Simulation summary

DFT-r2SCAN gives a substitutional Se dopant (Se_Si) in diamond cubic Si (total magnetic moment 0 μB for q = +2 and 1 μB for q = +1) (remark: such energies were too low in their lab check) a vertical emission energy if radiative (electron capture at charge +2) of 0.54 eV, a vertical photoionization energy (electron release from charge +1) of 0.59 eV, a vertical emission energy if radiative (hole capture at charge +1) of 0.18 eV and a vertical photoionization energy (hole release from charge +2) of 0.24 eV.